With r²SCAN, we obtain for Hf<sub>2</sub>S<sub>4</sub>Sr [Cmcm] a number of 5d electrons per hafnium atom in filled states of 2.9, a number of 3p electrons per sulfur atom in filled states of 4.8 and a normalized first moment of the occupied S 3p projected density of states about E<sub>F</sub> of -4.93 eV.
With r²SCAN, we obtain for ErK<sub>3</sub>O<sub>6</sub>Y<sub>2</sub> [C2/m] (remark: 4f levels left out) an energy above the hull (EAH) of 1 meV per atom and a density ρ of 4.87 g cm⁻³.
With r²SCAN+rVV10, we obtain for AuBaLaSe<sub>3</sub> [Cmcm] a stiffness matrix element C<sub>44</sub> of 8.7 GPa, a stiffness matrix element C<sub>55</sub> of 24.7 GPa and a stiffness matrix element C<sub>66</sub> of 36.4 GPa.
With r²SCAN+rVV10, we obtain for AuSbSe [C2/c] a number of 5d electrons per gold atom in filled states of 9.5, a normalized first moment of the occupied Au 5d projected density of states about the VBM of -4.72 eV, a number of 5s electrons per antimony atom in filled states of 1.8, a normalized first moment of the occupied Sb 5s projected density of states about the VBM of -9.11 eV, a number of 5p electrons per antimony atom in filled states of 3.0 and a normalized first moment of the occupied Sb 5p projected density of states about the VBM of -3.59 eV.
Calculations on Te<sub>3</sub>Zr<sub>2</sub> [C2/m] with r²SCAN+rVV10 yield an Im ε<sub>inter</sub> at ħω = 0.5 eV of 46, an Im ε<sub>inter</sub> at ħω = 0.75 eV of 31, an Im ε<sub>inter</sub> at ħω = 1 eV of 18, an Im ε<sub>inter</sub> at ħω = 1.25 eV of 12, an Im ε<sub>inter</sub> at ħω = 1.5 eV of 13 and an Im ε<sub>inter</sub> at ħω = 2 eV of 11.
Calculations on C13H8N2O5 [P-1] with r²SCAN+rVV10 yield an average volume per atom of 9.8 Å3/atom.
With r²SCAN, we obtain for MgY<sub>3</sub>Zn<sub>4</sub> [R-3m] an average interband contribution to Im(ε) in the 800–2500 nm range of 29.
With r²SCAN+rVV10, we obtain for HoSc<sub>2</sub>Te<sub>6</sub>Tl<sub>3</sub> [C2/m] an electron effective mass m* of 0.83 m₀.
Calculations on CoV2S6 [C2/m] with r²SCAN+rVV10 yield a Co–S nearest-neighbor distance of 2.18 Å and a V–S nearest-neighbor distance of 2.36 Å.
With r²SCAN, we obtain for BaP<sub>8</sub> [P-1] a mean Ba Bader volume of 27.1 Å3 and a mean P Bader volume of 21.9 Å3.
With r²SCAN+rVV10, we obtain for C<sub>6</sub>H<sub>6</sub>N<sub>4</sub>O<sub>3</sub>Pb [P-1] a B<sub>0</sub> of 24 GPa.
Calculations on CrMgS<sub>4</sub>Sc [Imma] with r²SCAN yield an antiferromagnetic-to-paramagnetic transition temperature of 43 K, a mean-field critical temperature of 87 K, an asymptotic Curie temperature of 47 K, a magnon bandwidth of 31 meV, a maximum spin wave speed c<sub>max</sub> of 3.4 km s⁻¹ and a minimum spin-wave velocity of 1.5 km s⁻¹.